Calculated properties

dissociation of RuO4⁻ into RuO3⁻ and O in the gas phase; ωB97M-V//ωB97X-D3(BJ) (remark: not checked against measurements; unsure, as CCSD(T) disagrees); ΔE of dissociation at 0 K 3.43 eV
[Ga(C4H4O6)(H2O)4]⁺ in aqueous solution, octahedral, singlet, ligand bound by 1 alcohol O and 1 carboxyl O, protonated at alcohol O and carboxyl O; ligand, in any protonation state: L-tartrate; ωB97M-V/SMD//B3LYP-D4 with no outer waters; Wiberg bond order from Ga to the ligand's alcohol O 0.57; ligand carboxyl O–Ga Wiberg bond order 0.46; smallest Ga–O(water) Wiberg bond index (WBI) 0.35; maximum Ga–OH₂ Wiberg bond index 0.37
amorphous indium-gallium oxide (1:1 In:Ga), Ga atom (bonded to 5 O; 3.23 Å from the defect) at an O vacancy holding one H (charge -1; as H on metal; the missing O was bonded to 1 In and 2 Ga; nearest metals Ga at 1.9 Å, Ga at 2.0 Å, In at 2.2 Å, In at 3.1 Å and Ga at 3.2 Å); HSE06 on r2SCAN geometries (remark: such values missed their lab check; a learned potential made the glass; it may ionize in a larger cell; metals trap two of the electrons, and in HSE06 such forms are almost never as stable as charge +1; the sign means little, as η is near 1); quadrupole interaction constant C_Q of the ⁷¹Ga nucleus -18.5 MHz
clean TiN(100) versus NH2/NH-terminated amorphous Si3N4 (4.3 and 4.3 nm⁻², respectively), initial uptake of tricarbonyl(1,3-cyclohexadiene)ruthenium with no inhibitor, precursor gas at 10 Pa; transition-state theory on r2SCAN+rVV10 (no better than guessing on published processes) (remark: this method missed its lab check on sticking probabilities; first steps on ideal surfaces, not a film's selectivity; one patch of a glass that a learned potential made; the slab has a lower form; this approach missed its lab check on selectivity; uptake on TiN(100) may be too high); log₁₀(r(TiN(100))/r(Si3N4)), T = 150 °C 14.9
initially bare Ni(100), after adsorbing 1.0 N per nm², reaction 1/2 N2(g) → N(surface), 0.96 nm² cell; rev-vdW-DF2//r2SCAN+rVV10 (remark: r2SCAN+rVV10 missed its lab check; its electronic state is in doubt); mean differential reaction energy over the range from zero to this coverage -1.09 eV
gaseous V(NH2)2, name: diamidovanadium; ωB97M-V//ωB97X-D3(BJ); ground-state multiplicity 4
beta-Ga2O3 in C2/m, As on O's site, on the O site with 4 Ga neighbours at a mean 2.01 Å, net spin 0 μB at charge +3 and 1 μB at charge +2, in a metastable form at charge +2; DFT-HSE06 (remark: it has rearranged away from the named sites; one charge is never the lowest (negative U); the host also self-traps holes; such values missed their lab check); spectral width of the emission at T = 0 K (h⁺ capture, initial q = +2) 0.61 eV
In2O3(111) (bixbyite phase, hydroxylated, 3.4 μ-OH/nm²) + 4.5 adsorbed HF/nm², simulation cell with a 1.78 nm² cross-section parallel to the surface; r2SCAN+rVV10 (remark: a rebuilt layer, which a real surface needn't reach; from a provisional projection); average ICOHP of the F-In bonds for added F coordinated to 1 In -4.19 eV; ICOBI_avg (F–In) for added F with 1 F–In bonds 0.41